First-principles data

With r2SCAN, we obtain for Gd-155 Moessbauer spectrometry of Gd3Mg3PtGe2 in P-62m, no. 189 a Gd isomer shift relative to the SmPd3 source of 0.39 mm/s. Calculations on Na2Tl2Se3 in C2/m, no. 12 with r2SCAN+rVV10 yield a calculated bandgap of 0.55 eV. With r2SCAN+rVV10, we obtain for Bi8Se9 in R-3m, no. 166 an elastic tensor component C11 of 83.8 GPa, an elastic tensor component C12 of 25.6 GPa, an elastic tensor component C13 of 22.6 GPa, an elastic tensor component C33 of 35.1 GPa, an elastic tensor component C44 of 20.1 GPa and an elastic tensor component C14 of -10.8 GPa. Calculations on Ca3PdN in Pm-3m, no. 221 with r2SCAN yield a perceptual lightness L* of 68, a CIELAB a* (+ red, − green) of -1, a yellowness (b*) of 1 and a CIELAB chroma of 1. With r2SCAN, we obtain for TiNi2P2 in P-3m1, no. 164 an optical reflectivity R at 450 nm of 50 %, an optical reflectivity R at 550 nm of 53 %, an optical reflectivity R at 633 nm of 52 % and an optical reflectivity R at 650 nm of 52 %. With r2SCAN, we obtain for NiAu in P4/nmm, no. 129 a net magnetization of 0.00 Bohr magnetons per atom. With r2SCAN, we obtain for Ta3RuB7 in Cmcm, no. 63 an average interband ε₂ between 800 and 2500 nm of 57. Calculations on C10H22Cl4Cu2N2 in P21/c, no. 14 with r2SCAN+rVV10 yield an average Bader charge of N of -1.11 e, an average Bader charge of H of 0.12 e, an average Bader charge of Cu of 0.58 e, an average Bader charge of C of 0.13 e and an average Bader charge of Cl of -0.68 e. Calculations on Ni2MnGa in I4/mmm, no. 139 with r2SCAN yield a perceptual lightness L* of 75, a CIELAB a* (+ red, − green) of -5, a yellowness (b*) of 3 and a CIELAB chroma of 6. With r2SCAN, we obtain for La2IrZn in Amm2, no. 38 a C_abs/V of a small sphere in water (400–700 nm) of 17 μm²/μm³ and a C_abs/V of a small sphere in water (700–1350 nm) of 6.5 μm²/μm³. Calculations on Sc6BBi2 in Fm-3m, no. 225 with r2SCAN yield an interband part of Im ε(ω) at a photon energy of 0.5 eV of 52, an interband part of Im ε(ω) at a photon energy of 0.75 eV of 26, an interband part of Im ε(ω) at a photon energy of 1 eV of 18, an interband part of Im ε(ω) at a photon energy of 1.25 eV of 11, an interband part of Im ε(ω) at a photon energy of 1.5 eV of 11 and an interband part of Im ε(ω) at a photon energy of 2 eV of 21. Calculations on AgCuZrS3 in Pnma with r2SCAN yield a cell volume per atom of 20.2 Å³ per atom. With r2SCAN + spin-orbit coupling, we obtain for sodium thiosulfate in P21/c, no. 14 a magnitude of the valence-band spin splitting of 0.00 meV, an α (VB spin splitting) of 0.00 eV Å, a spin splitting ΔCB of 0.00 meV and a conduction band spin splitting parameter αc of 0.00 eV Å. Calculations on MnPdTe in F-43m, no. 216 with r2SCAN yield a density of states at the Fermi level of 0.022 per eV per atom. With r2SCAN, we obtain for Na2CePrS4 in P2/m, no. 10 a hole effective mass along b of 19 mₑ. Calculations on CsLiNpBr5 in P-1, no. 2 with r2SCAN+rVV10 yield a nearest-neighbour Li–Br distance of 2.49 Å, a nearest-neighbour Np–Br distance of 2.84 Å and a nearest-neighbour Cs–Br distance of 3.66 Å. With r2SCAN, we obtain for molybdenum monoarsenide in P-6m2, no. 187 a visible transmittance T_vis at a film thickness of 10 nm of 24 %, an energy width ΔE of the hyperbolic window of 0.00 eV and an average interband ε₂ between 800 and 2500 nm of 9.5. With r2SCAN+U, we obtain for RbBiCoF6 in P3, no. 143 a saturation magnetisation μ_0M_s of 0.23 T. Calculations on Pt2MnIn in Pmmn, no. 59 with r2SCAN yield a nearest-neighbour Pt–Mn distance of 2.75 Å and a nearest-neighbour Pt–In distance of 2.79 Å. Calculations on AgScF4 in Cmmm, no. 65 with r2SCAN + spin-orbit coupling yield a r2SCAN-calculated gap including spin-orbit effects of 2.98 eV. With r2SCAN, we obtain for NbV4Ir5 in P4/mmm a calculated bandgap of 0.00 eV. Calculations on TbRh2Ge2 in I4/mmm, no. 139 with r2SCAN yield an ε′(633 nm) of -0.53 and a dielectric loss factor ε″ at 633 nm wavelength of 16. With r2SCAN, we obtain for TaGaAl2 in I4/mmm, no. 139 an electronic density of states N(EF) with SO coupling of 0.11 per eV per atom. Calculations on Ta6InSb in Pm-3 with r2SCAN yield an average QTAIM atomic volume of Ta of 17.7 Å³, an average QTAIM atomic volume of In of 19.4 Å³ and an average QTAIM atomic volume of Sb of 22.5 Å³. Calculations on Gd2FeSbO7 in Imma, no. 74 with r2SCAN+U yield a 5s orbital population per Sb atom (occupied states) of 0.7, an occupied Sb 5s band center relative to the valence band maximum of -8.67 eV, a 5p orbital population per Sb atom (occupied states) of 1.0, an occupied Sb 5p band center relative to the valence band maximum of -5.48 eV, a 2p orbital population per O atom (occupied states) of 5.0 and an occupied O 2p band center relative to the valence band maximum of -3.03 eV. Calculations on K3Tl3CaBr8 in R-3m, no. 166 with r2SCAN+rVV10 yield an average Bader charge of K of 0.84 e, an average Bader charge of Tl of 0.68 e, an average Bader charge of Ca of 1.56 e and an average Bader charge of Br of -0.77 e. Calculations on Ba2CaPd4In3 in P-4m2, no. 115 with r2SCAN yield a density of states at the Fermi level of 0.61 per eV per atom. With r2SCAN, we obtain for RhPt in R-3m, no. 166 a nearest-neighbour Rh–Pt distance of 2.73 Å. Calculations on LaCrZr2N4 in Cmcm, no. 63 with r2SCAN yield an average QTAIM atomic volume of La of 18.5 Å³, an average QTAIM atomic volume of Cr of 9.1 Å³, an average QTAIM atomic volume of Zr of 11.7 Å³ and an average QTAIM atomic volume of N of 13.4 Å³. With r2SCAN, we obtain for Sc4NiPd3 in P4/mmm an energy width ΔE of the hyperbolic window of 0.00 eV and an average interband ε₂ between 800 and 2500 nm of 11. With r2SCAN, we obtain for YPd6As4 in P-6m2, no. 187 a perceptual lightness L* of 72, a CIELAB a* (+ red, − green) of 6, a yellowness (b*) of 3 and a CIELAB chroma of 6. Calculations on Ni2P3O10 in P21/m, no. 11 with HSE06 yield a calculated bandgap of 1.17 eV.